gaseous TiCl(OH)3⁺, doublet, cation of: chlorotrihydroxotitanium | ωB97X-D3(BJ) | lowest integrated spin density on one hydroxyl ligand (Hirshfeld partitioning) 0.00 | maximum spin population on an individual hydroxide ligand from Hirshfeld analysis 0.42
gaseous SnO(OH)2⁻, doublet, anion of: dihydroxooxotin | ωB97X-D3(BJ) | lowest integrated spin density on one hydroxyl ligand (Hirshfeld partitioning) 0.05 | maximum spin population on an individual hydroxide ligand from Hirshfeld analysis 0.08
gaseous InF(OH)2⁺, doublet, cation of: fluorodihydroxoindium | ωB97X-D3(BJ) | lowest integrated spin density on one hydroxyl ligand (Hirshfeld partitioning) 0.00 | maximum spin population on an individual hydroxide ligand from Hirshfeld analysis 0.98
gaseous IrO2(OH)2, name: dihydroxodioxoiridium | ωB97X-D3(BJ) | lowest integrated spin density on one hydroxyl ligand (Hirshfeld partitioning) -0.01 | maximum spin population on an individual hydroxide ligand from Hirshfeld analysis 0.00